Ni3Si in Pm-3m was studied in GGA-PBEsol, where its lowest zone-center optical phonon frequency (negative if imaginary) equals 202.4 cm-1.
Within r²SCAN, hexagonal AlV6SiC4 in P-6m2 is found to have a density of states within about 0.4 eV of the Fermi energy of 0.553 states/eV per atom.
TaW2N3 in P-6m2 (+2% biaxial strain in the (0001) plane, other dimensions held) was studied in PET-OMAD-S (machine-learned potential), where its strain energy equals 18.29 meV atom⁻¹ and its average in-plane stress (σxx + σyy)/2 (tensile > 0) equals 13.63 GPa.
Within PBE+D3(BJ), hexagonal ordered GaSe0.5S0.5 in P-6m2 ([1-100] axis strained uniaxially by +2%) is found to have a directional harmonic mean hole mass ⟨1/mh*⟩⁻¹ of 0.269 m0, a strain energy of 2.432 meV atom⁻¹ and a uniaxial stress (tension positive) of 1.786 GPa.
Within r²SCAN, rhombohedral Ni4Ti3 in R-3 is found to have a density of states within about 0.4 eV of the Fermi energy of 0.780 states/eV per atom.
Within revPBE, orthorhombic CdSnSSe in Pmm2 is found to have a directional harmonic mean hole mass ⟨1/mh*⟩⁻¹ of 0.744 m0.
Within AM05, hexagonal La2Be3P4 in P-6m2 (remark: doubtful) is found to have a c44 of 25.28 GPa, a Poisson's ratio νH in the Hill approximation of 0.304, a polycrystalline P-wave velocity of 5.481 km s⁻¹, a transverse wave speed cT in a polycrystalline solid of 2.907 km s⁻¹ and a ΘD (elastic) of 346.6 K.
Within PBE+D3(BJ), rock-salt AlP in Fm-3m is found to have a total density of states (TDOS) at EF of 0.329 states/eV per atom, an average vF of 6.460 10⁵ m/s, a polycrystalline shear modulus in the Voigt-Reuss-Hill approximation of 55.91 GPa, a VRH-averaged elastic modulus E of 143.3 GPa, an E − EWZ of 203.3 meV atom⁻¹ and a Poisson's ratio νH in the Hill approximation of 0.282.
trigonal ordered Mg0.5Zn0.5Te in P3m1 was studied in GGA-PBEsol, where its CBM effective mass equals 0.12 m0.
LuBiGa2O6 in P4/mmm was studied in GGA-PBEsol, where its c33 equals 336.7 GPa, its c44 equals 95.42 GPa, its Poisson's ratio νH in the Hill approximation equals 0.284, its polycrystalline P-wave velocity equals 5.963 km s⁻¹, its transverse wave speed cT in a polycrystalline solid equals 3.275 km s⁻¹ and its ΘD (elastic) equals 487.4 K.
Within rigid-ion Morse (force field), trigonal ordered Mg0.5Zn0.5O in P3m1 ((0001)-plane biaxial strain: +2.4%) is found to have a strain energy of 4.697 meV atom⁻¹ and an average in-plane stress (σxx + σyy)/2 (tensile > 0) of 1.846 GPa.
cubic Ti2SrBaO6 in Fm-3m ([111] axis strained uniaxially by +1.5%) was studied in GGA-PBEsol (remark: without LO-TO splitting), where its highest-frequency Γ mode without LO–TO splitting equals 778 cm-1.